A Zn atom (bonded to 4 O; 3.42 Å from the defect) at an O vacancy holding two H (charge +2; as one H on metal and a hydroxyl; the missing O was bonded to 2 Ga and 1 Zn; nearest metals Ga at 1.7 Å, Zn at 2.0 Å, Ga at 2.9 Å, Zn at 3.0 Å and Ga at 3.3 Å) in amorphous gallium zinc oxide with an atomic Ga:Zn ratio of 1:5 was studied in r2SCAN meta-GGA (remark: such values missed their lab check; a learned potential made the glass; the sign means little, as η is near 1), where its ⁶⁷Zn NMR quadrupolar coupling parameter C_Q equals 21.3 MHz and its ηQ equals 0.92.
Within LAK on r²SCAN geometries, a Zn atom (bonded to 4 O; 2.81 Å from the defect) at an O vacancy holding one H (charge +1; as H on metal; the missing O was bonded to 1 Ga and 3 Zn; nearest metals Ga at 1.8 Å, Zn at 2.0 Å, Zn at 2.3 Å, Zn at 2.8 Å and Ga at 3.4 Å) in amorphous oxide with a metal composition of In:Ga:Zn = 1:3:6 (remark: such values missed their lab check; a learned potential made the glass) is found to have a ⁶⁷Zn NMR quadrupolar coupling parameter C_Q of 30.2 MHz.
A Zn atom (bonded to 4 O; 2.87 Å from the defect) at interstitial H (charge +1; as a hydroxyl; nearest metals Ga at 2.2 Å, Ga at 2.4 Å, Zn at 2.5 Å, Zn at 2.7 Å and Zn at 2.9 Å) in amorphous gallium zinc oxide with an atomic Ga:Zn ratio of 1:2 was studied in HSE06 on r²SCAN geometries (remark: such values missed their lab check; a learned potential made the glass), where its ⁶⁷Zn NMR quadrupolar coupling parameter C_Q equals -25.0 MHz.
Within r2SCAN meta-GGA, a Zn atom (bonded to 5 O; 3.60 Å from the defect) at interstitial H (charge +1; as a hydroxyl; nearest metals Zn at 2.5 Å, Zn at 2.5 Å, Zn at 2.7 Å, Zn at 2.7 Å and In at 2.8 Å) in amorphous indium zinc oxide with an atomic In:Zn ratio of 1:2 (remark: such values missed their lab check; a learned potential made the glass) is found to have a ⁶⁷Zn NMR quadrupolar coupling parameter C_Q of -13.2 MHz and a ηQ of 0.61.
Within r2SCAN meta-GGA, a Zn atom (bonded to 4 O at 1.88 to 2.09 Å) in amorphous indium zinc oxide with an atomic In:Zn ratio of 1:5 (quenched, defect-free, sample ID 5) (remark: such values missed their lab check; a learned potential made the glass) is found to have a ⁶⁷Zn NMR quadrupolar coupling parameter C_Q of -24.7 MHz and a ηQ of 0.49.
Within r2SCAN meta-GGA, a Zn atom (bonded to 4 O; 3.02 Å from the defect) at interstitial H (charge -1; as H on metal; nearest metals Zn at 1.6 Å, Ga at 2.1 Å, Ga at 2.4 Å, Zn at 3.0 Å and Zn at 3.1 Å) in amorphous gallium zinc oxide with an atomic Ga:Zn ratio of 1:1 (remark: such values missed their lab check; a learned potential made the glass; usually not the lowest form at this charge) is found to have a ⁶⁷Zn NMR quadrupolar coupling parameter C_Q of 25.2 MHz and a ηQ of 0.66.